Calculated properties

| Formula | Space group | Theory | Result |
|---|---|---|---|
| MgPd₅S | No. 123 | r2SCAN | mean Bader charge (Mg) 1.62 e; mean Bader charge (Pd) -0.25 e; mean Bader charge (S) -0.38 e |
| K₃NaNp₂S₆ | No. 12 | r2SCAN+rVV10 | mean Bader charge (K) 0.80 e; mean Bader charge (Na) 0.86 e; mean Bader charge (Np) 2.06 e; mean Bader charge (S) -1.23 e |
| Ca₂EuIrO₆ | No. 148 | r2SCAN | mean Bader charge (Ca) 1.60 e; mean Bader charge (Eu) 1.95 e; mean Bader charge (Ir) 2.10 e; mean Bader charge (O) -1.21 e |
| NaCa₂PuF₈ | No. 139 | r2SCAN+U | mean Bader charge (Na) 0.91 e; mean Bader charge (Ca) 1.70 e; mean Bader charge (Pu) 2.33 e; mean Bader charge (F) -0.83 e |
| Sr₃Ag₂Sb₄ | No. 12 | r2SCAN+rVV10 | mean Bader charge (Sr) 1.40 e; mean Bader charge (Ag) -0.26 e; mean Bader charge (Sb) -0.92 e |
| Cs2WBr4F2 | C2/m | r2SCAN+U+rVV10 | mean Bader charge (Cs) 0.87 e; mean Bader charge (W) 2.20 e; mean Bader charge (Br) -0.62 e; mean Bader charge (F) -0.74 e |
| TaNb₆Mo₅ | No. 65 | r2SCAN | mean Bader charge (Ta) 0.00 e; mean Bader charge (Nb) 0.49 e; mean Bader charge (Mo) -0.59 e |
| BaHfSeS2 | P4/mmm | r2SCAN+rVV10 | mean Bader charge (Ba) 1.56 e; mean Bader charge (Hf) 2.21 e; mean Bader charge (Se) -1.23 e; mean Bader charge (S) -1.27 e |
| Ba₂GaAsN | No. 11 | r2SCAN+rVV10 | mean Bader charge (Ba) 1.27 e; mean Bader charge (Ga) 0.41 e; mean Bader charge (As) -1.26 e; mean Bader charge (N) -1.69 e |
| InTa₃S₆ | No. 193 | r2SCAN | mean Bader charge (In) 0.81 e; mean Bader charge (Ta) 1.79 e; mean Bader charge (S) -1.03 e |
| Y6C2S | C2/m | r2SCAN | mean Bader charge (Y) 1.20 e; mean Bader charge (C) -2.45 e; mean Bader charge (S) -1.79 e |
| C₁₀H₁₆ClCuN₄S₂ | No. 15 | r2SCAN+rVV10 | mean Bader charge (N) -1.32 e; mean Bader charge (H) 0.09 e; mean Bader charge (Cu) 0.51 e; mean Bader charge (C) 0.43 e; mean Bader charge (S) -0.13 e; mean Bader charge (Cl) -0.72 e |
| half-Heusler HfPtGe | No. 216 | r2SCAN | mean Bader charge (Hf) 1.87 e; mean Bader charge (Pt) -1.74 e; mean Bader charge (Ge) -0.13 e |
| K2BO2(OH) | Pnma | r2SCAN | mean Bader charge (K) 0.85 e; mean Bader charge (H) 0.61 e; mean Bader charge (B) 2.38 e; mean Bader charge (O) -1.57 e |
| Y₃Ag₃ZrTe₈ | No. 166 | r2SCAN+rVV10 | mean Bader charge (Ag) 0.32 e; mean Bader charge (Y) 1.84 e; mean Bader charge (Zr) 1.86 e; mean Bader charge (Te) -1.04 e |
| SrAgInSn₂ | No. 119 | r2SCAN | mean Bader charge (Sr) 1.44 e; mean Bader charge (Ag) -0.37 e; mean Bader charge (In) 0.03 e; mean Bader charge (Sn) -0.55 e |
| MgNi7As2 | I4/mmm | r2SCAN | mean Bader charge (Mg) 1.59 e; mean Bader charge (Ni) -0.16 e; mean Bader charge (As) -0.24 e |
| Pt₅Cu₂In | No. 55 | r2SCAN | mean Bader charge (Pt) -0.37 e; mean Bader charge (Cu) 0.42 e; mean Bader charge (In) 1.00 e |
| antimony trichloride difluoride | No. 82 | r2SCAN+rVV10 | mean Bader charge (Sb) 2.79 e; mean Bader charge (Cl) -0.45 e; mean Bader charge (F) -0.72 e |
| monoclinic manganese metagermanate | - | r2SCAN+U | mean Bader charge (Mn) 1.58 e; mean Bader charge (Ge) 2.45 e; mean Bader charge (O) -1.34 e |
| CsV₂OS₂ | No. 123 | r2SCAN | mean Bader charge (Cs) 0.81 e; mean Bader charge (V) 1.50 e; mean Bader charge (O) -1.32 e; mean Bader charge (S) -1.25 e |
| LaCuZnAl₂ | No. 44 | r2SCAN | mean Bader charge (La) 1.43 e; mean Bader charge (Cu) -1.44 e; mean Bader charge (Zn) -0.53 e; mean Bader charge (Al) 0.27 e |
| Na₂YScTe₄ | No. 10 | r2SCAN+rVV10 | mean Bader charge (Na) 0.85 e; mean Bader charge (Y) 1.87 e; mean Bader charge (Sc) 1.73 e; mean Bader charge (Te) -1.32 e |
| cubic strontium disilicide | - | r2SCAN | mean Bader charge (Sr) 1.38 e; mean Bader charge (Si) -0.69 e |